First-principles data

crystal & symmetry & method & lowest d–d excitation energy from the Bethe–Salpeter equation [eV] \\
\hline
NiS$_3$O$_9$ & Cc, #9 & the spin-polarised Bethe-Salpeter equation (on G0W0's levels from HSE06) & 0.74 \\
Ba$_2$NiWO$_6$ & Fm$\bar{3}$m, #225 & the spin-polarised Bethe-Salpeter equation (on G0W0's levels from HSE06) & 1.14 \\